Calculated properties

| Compound | Symmetry | Case | Theory | Remark | Result |
|---|---|---|---|---|---|
| β-Si3N4 | P63/m | C on N's site next to a vacancy of N, charge +1, spin 1/2, on the N site with 3 Si at a mean 1.74 Å and the N site with 3 Si at a mean 1.74 Å, about C1 symmetry, nucleus: N with 3 Si at 1.72 to 1.74 Å, 2.8 Å from the atom with the most spin | PBEsol on HSE06 geometries | this charge is never the stable one | isotropic ¹⁴N hfcc 6.00 MHz; nitrogen-14 anisotropic hyperfine parameter (A∥ − a)/2 1.72 MHz; ¹⁴N NQCC -1.93 MHz; spin density integrated over the atom's Voronoi cell 0.033 electrons |
| hexagonal gallium(III) nitride | - | Ga_{N}, charge +1, spin 3/2, about C3v symmetry, nucleus: N with 4 Ga at 1.92 to 1.96 Å, 3.26 Å from the atom with the most spin, mean of 9 alike | HSE06 hybrid DFT | - | isotropic ¹⁴N hfcc 5.27 MHz; nitrogen-14 anisotropic hyperfine parameter (A∥ − a)/2 1.29 MHz; ¹⁴N NQCC 0.46 MHz; asymmetry of the EFG tensor 0.28; spin density integrated over the atom's Voronoi cell 0.073 electrons; s-orbital spin population in the atom's PAW sphere 0.006 electrons |
| wurtzite AlN | P63mc | Si on N's site, charge 0, spin 1/2, about C1 symmetry, nucleus: N with 4 Al at 1.87 to 1.89 Å, 3.13 Å from the atom with the most spin | PBEsol on HSE06 geometries | - | isotropic ¹⁴N hfcc 3.58 MHz; nitrogen-14 anisotropic hyperfine parameter (A∥ − a)/2 1.47 MHz; ¹⁴N NQCC -0.50 MHz; spin density integrated over the atom's Voronoi cell 0.029 electrons |